Simulation summary

compound, space group, system, method, remark, result
Hf4ZnGa, P4/mcc, "(1 0 1) face, 4.0 Å thick film", rev-vdW-DF2, -, work function 4.0 eV
Hf6Si2P, P-62m, -, r2SCAN+SOC, doubtful: it includes the strain energy of another functional's geometry, E_f -0.9 eV/atom
Sr2Ni2S5O, Amm2, -, PET-MAD-S 1.6 (machine-learned potential), doubtful: it relaxed to a cell whose proportions differ from the given one's by over 8%, cell volume per atom 19 A^3/atom
PtIBrCl, C2, -, DFT-PBEsol, -, cell volume per atom 28 A^3/atom
SrScSn, P4/nmm, "(1 0 0) face, 9.5 Å thick film", DFT-PBEsol, -, surface energy σ 0.9 J/m²
A15 V3Co, -, "Cu_Co, 1 out of 8", DFT-PBEsol, -, substitutional energy 1.1 eV
Cu3PtZn, C2/c, -, r2SCAN+SOC, -, density of states within about 0.4 eV of the Fermi energy 0.320 states/eV per atom
AgGaTe2, I-42d, "Ti substituting for Ag, 1 in 8", DFT-r2SCAN, -, lattice parameter along the a axis 6.369 Å; lattice parameter c 12.24 Å; average distance from the dopant site to its 4 nearest neighbors 2.766 Å; relative change in volume per atom 1.045 %
CsCuO, I4/mmm, -, MACE-MPA-0 (machine-learned potential), -, compression modulus 25 GPa
Hf2ZrSn2S10, Cm, "Zr_Sn^× (site 2 of 2), 30-atom supercell, elemental reference states", r2SCAN+D3(BJ), -, defect formation energy -4.0 eV
Mg2CuNiGe2, Ibam, -, r2SCAN+rVV10, -, E_f -0.3 eV/atom
ordered K0.5Na0.5C, Pnma, "(0 1 0) face, 13.6 Å thick film", DFT-PBEsol, -, surface energy σ 0.4 J/m²
In3Ga2AlN6, R3, -, PET-OMAD-S (machine-learned potential), -, arithmetic mean of the Voigt and Reuss shear moduli 68.52 GPa; polycrystalline Young's modulus (Hill) 179.0 GPa; second-order elastic constant C11 245.6 GPa; second-order elastic constant C12 112.5 GPa; second-order elastic constant C13 91.38 GPa; second-order elastic constant C33 308.3 GPa
Nb4Mo3Rh, Pmmm, -, mBEEF, -, density of states within about 0.4 eV of the Fermi energy 0.640 states/eV per atom
InGa4Al3Se8, P3m1, "Si substituting for Al (site 1 of 3), 1 in 12", rVV10, "doubtful: the moment doesn't fit the electron count, so bands are partly filled on this k-mesh", total spin moment per cell 0.733 Bohr magnetons; largest atomic spin magnetic moment 0.150 Bohr magnetons
VFeSb, P6_3/mmc, -, PBEsol+DMFT, -, maximum PM-phase persistent d-shell moment 0.660 Bohr magnetons; maximum instantaneous local moment of a d shell 2.022 Bohr magnetons; effective mass enhancement 1.694
Mg4Au3Ga, P4/mmm, "Sn_Ga, 1 out of 4", DFT-HSE06, doubtful, density of states within about 0.4 eV of the Fermi energy 0.243 states/eV per atom
YScO4, Cm, "(0 1 0) face, 7.1 Å thick film", DFT-HSE06, -, electron affinity χ 1.2 eV
CsRb2LaF6, C2/m, -, r2SCAN+SOC, doubtful: it includes the strain energy of another functional's geometry, E_f -3.5 eV/atom
ScNi2B2C, I4/mmm, "(100) surface, 6.7 Å film", r2SCAN+rVV10, -, work function 4.5 eV
Fe5Sn, P-3m1, -, DFT (LDA), -, density of states within about 0.4 eV of the Fermi energy 0.913 states/eV per atom; spin polarization near the Fermi level -12.74 %; largest atomic spin magnetic moment 2.343 Bohr magnetons
NaLiBe2As2, P-3m1, "neutral Be interstitial, 54-atom cell", DFT (LDA), doubtful, total spin moment per cell 0.445 Bohr magnetons; largest atomic spin magnetic moment 0.048 Bohr magnetons
Nb5B2As, Fmmm, "V_B^×, 32-atom supercell, elemental reference states", rev-vdW-DF2, doubtful: it includes the strain energy of another functional's geometry, defect formation energy 3.2 eV
SrNi2Si2N, I4/mmm, "(100) surface, 3.8 Å film", vdW-DF2, -, density of states within about 0.2 eV of the Fermi energy 0.564 states/eV per atom